Simulation summary

Crystal & Space group & Case & Theory & Remark & Energy measured from that of the Imm2 ordering with an unlike-pair fraction of 30% [meV per atom] \\
\hline
Mo$_2$As$_2$P & Imm2 & Imm2 order with 10% unlike pairs & HSE & doubtful: it includes the strain energy of another functional's geometry & 12.50 \\